formula; system; theory; mean bond length from W to the ligand's phenolic O [Å]; mean bond length from W to the ligand's carbonyl O [Å]; mean bond length from W to oxo [Å]; mean bond length from W to hydroxide [Å]; number of hydrogen bonds donated to the outer waters; number of hydrogen bonds accepted from the outer waters
[WO3(C6H5O3)(OH)]2− in water; "octahedral, singlet, ligand bound by 1 carbonyl O and 1 phenolic O; ligand, in any protonation state: maltolate"; B3LYP-D4/C-PCM with 12 explicit outer waters; 2.177; 2.293; 1.793; 2.053; 0.00; 10